- Pt3Pd2Zn4 in P-3m1, No. 164, (11-20) surface, 6.4 Å thick film: HSE06 density of states within about 0.2 eV of the Fermi level 0.279 states/eV per atom